Calculated properties

Crystal; Space group; System; Theory; Remark; ²⁹Si isotropic hf coupling (A_xx + A_yy + A_zz)/3 [MHz]; Anisotropic ²⁹Si hyperfine constant b (A∥ = a + 2b) [MHz]
4H-SiC; P63mc; C on Si's site next to O on C's site, 4H polytype, charge +1, spin 1/2, on the hexagonal site of C and the quasi-cubic site of Si, about Cs symmetry, nucleus: Si with 4 C at 1.88 to 1.91 Å, 2.68 Å from the atom with the most spin; PBEsol on HSE06 geometries; the isotropic part lacks core polarization; -48.3; -3.60
c-Si; -; Sn_Si–Pt_Si complex, charge -1, spin 1/2, about C1 symmetry, nucleus: Si with 4 Si at 2.36 Å, 5.9 Å from the atom with the most spin, mean of 2 alike; hybrid DFT (HSE06); "sensitive to the k-mesh; rough, as it's sensitive to the k-mesh; the isotropic part lacks core polarization"; -32.4; -3.87